With DFT-LDA, we obtain for the (11-20) surface of Ag6InAl (space group R-3) (3.8 Å film) (remark: doubtful: it includes the strain energy of another functional's geometry) a surface energy of 1.2 J/m². Calculations on Zr-site Ti (Ti_Zr) (next to 3 N) in rhombohedral Zr3CN (space group R3m, No. 160) (1 in 21) with r²SCAN yield a density of states N(E) averaged over approximately E_F ± 0.4 eV of 0.445 states/eV per atom, a DOS spin polarization near E_F of -15.63 %, a total magnetic moment per cell of 3.793 μB and a highest spin magnetic moment among all atomic sites of 0.149 μB. Calculations on a neutral Ni vacancy (site 2 of 3) in Fe4PtNi3 (space group P4/mmm) (32-atom cell) with r²SCAN yield a density of states N(E) averaged over approximately E_F ± 0.4 eV of 0.624 states/eV per atom, a DOS spin polarization near E_F of -55.80 %, a total magnetic moment per cell of 56.62 μB and a highest spin magnetic moment among all atomic sites of 3.091 μB. Calculations on the (11-20) surface of Sn3Ge4C (space group P3m1) (4.0 Å film) with HISS yield a computed E_gap of 0.0 eV. With TM, we obtain for Si-site Sb (Sb_Si) in tetragonal Fe2GeSi (space group P4/mmm, No. 123) (1 in 8) (remark: doubtful: it includes the strain energy of another functional's geometry) a substitution energy of 2.9 eV. With r²SCAN, we obtain for triclinic Cs2Fe2TeI7 (space group P1, No. 1) (middle pair) (remark: not the ground state; doubtful: it includes the strain energy of another functional's geometry) a defect–defect interaction energy (negative if attractive) of -0.621 eV. With r²SCAN, we obtain for the (11-20) face of rhombohedral bismuth gallium oxide (BiGaO3) (space group R-3, No. 148) (10.3 Å film) a conduction band minimum below the vacuum level of 3.0 eV. Calculations on In substituting for Sr (9-fold site) in Sr4Ti3O10 (space group I4/mmm) (25% In) with r²SCAN yield a lattice constant a of 3.915 Å, a cell parameter along the c axis of 28.06 Å and a change in average atomic volume of 0.100 %. Calculations on a neutral vacancy on the Rh sublattice (V_Rh) (site 1 of 3) in tetragonal strontium iridium rhodium antimonide (Sr2IrRh4Sb3) (space group P-4m2, No. 115) (30-atom cell) with r²SCAN yield a density of states N(E) averaged over approximately E_F ± 0.4 eV of 0.676 states/eV per atom. Calculations on a (100)-oriented slab of barium zinc titanium selenide (BaZnTiSe4) (about 12 Å thick (on the ordered crystal's own axes)) with WC yield a conduction band minimum below the vacuum level of 4.1 eV. Calculations on the (010) surface of WAs2 (space group Cmc21) (11.7 Å film) with rev-vdW-DF2 yield a work function Φ of 5.0 eV. Calculations on monoclinic Ca-Mg-Ga compound Ca3Mg2Ga4 (110) (space group C2/m, No. 12) (12.4 Å film) with DFT-LDA yield a density of states N(E) averaged over approximately E_F ± 0.2 eV of 0.679 states/eV per atom. With HSE, we obtain for a neutral native Hg interstitial (Hg_i) in monoclinic cadmium mercury zinc telluride (CdHg2Zn3Te6) (space group Cm, No. 8) (36-atom cell) a largest atomic shift in the host crystal of 0.489 Å. Calculations on a neutral Sb vacancy (4-fold site) in MgLaSb2 (space group P4/nmm) (32-atom cell, from the pure elements) with SCAN+rVV10 (remark: doubtful: it includes the strain energy of another functional's geometry) yield a formation enthalpy of 2.8 eV. With r²SCAN+D3(BJ), we obtain for orthorhombic In4GaP4As (100) (space group Imm2, No. 44) (8.2 Å film) a conduction band minimum below the vacuum level of 3.9 eV. With r²SCAN, we obtain for orthorhombic Bi2SSe2 (001) (space group Pnma, No. 62) (5.8 Å film) a conduction band minimum below the vacuum level of 4.4 eV. With HSE, we obtain for a neutral vacancy on the Al sublattice (V_Al) (site 1 of 2) in rhombohedral gallium aluminum arsenide (Ga3AlAs4) (space group R3m, No. 160) (48-atom cell, from the pure elements) (remark: doubtful: it includes the strain energy of another functional's geometry) a formation enthalpy of 4.8 eV. With r²SCAN, we obtain for the (100) face of tetragonal aluminum silicide (Al4Si) (space group I4/m, No. 87) (12.5 Å film) a mean nearest-neighbor separation of 2.723 Å, a film thickness measured between the outermost atomic centers of 11.67 Å and a shortest interatomic contact of 2.697 Å. Calculations on Cs2CaI4 (space group I4/mmm) with r²SCAN+D3(BJ) yield a mean atomic volume of 50 Å³/atom. With r²SCAN, we obtain for Al-site Si (Si_Al) (site 1 of 3) in tetragonal La-Pd-Cu-Al compound La2PdCu3Al4 (space group P-4m2, No. 115) (1 in 16) a substitution energy of -0.2 eV. Calculations on neutral H at an interstitial site (H_i) in trigonal tantalum niobium nitride (TaNbN) (space group P-3m1, No. 164) (24-atom cell) with DFT-LDA yield a density of states N(E) averaged over approximately E_F ± 0.4 eV of 0.429 states/eV per atom. Calculations on monoclinic gallium aluminum antimonide (Ga5AlSb6) (space group Pm, No. 6) with RS-DDH yield a computed widest band gap in the vicinity of the Fermi level of 0.628 eV and a computed energy separation between the highest filled and lowest empty states of 0.628 eV. Calculations on Ga-site Si (Si_Ga) in rhombohedral La-Au-Ga compound LaAuGa2 (space group R-3m, No. 166) (1 in 16) with r²SCAN+SOC (remark: doubtful: it includes the strain energy of another functional's geometry) yield a substitution energy of 0.1 eV. With DFT-LDA, we obtain for CuAlTeS (space group P-4) a computed E_gap of 1.0 eV.